First-principles data

Rb₂LiZrOF₅ (space group I4mm, no. 107) | r²SCAN (remark: doubtful) | hole conductivity effective mass (directional harmonic mean) 2.795 m_e
ordered In₀.₆Ga₀.₂Al₀.₂Sb (space group R3m, no. 160) | r2SCAN+SOC (remark: doubtful: it includes the strain energy of another functional's geometry) | formation energy -0.23 eV/atom
Sr₆GeO₈ (space group Fm3̄m, no. 225) | DD-r2SCANH | calculated E_g 4.44 eV
Zn₃TeS₂ (space group I2₁2₁2₁, no. 24), +2% biaxial strain in the (001) plane | r²SCAN (remark: without LO-TO splitting) | ω_max(Γ) 310 1/cm